r2SCAN+rVV10 run on europium oxyiodide in P4/nmm finished: average Bader volume of Eu = 16.7 Å^3, average Bader volume of O = 12.8 Å^3, average Bader volume of I = 43.9 Å^3